N12 predicts that MoRuAu (space group Fmm2) has a mean density of states in a window of roughly ±0.4 eV centred on E$_{F}$ of 0.814 states/eV per atom.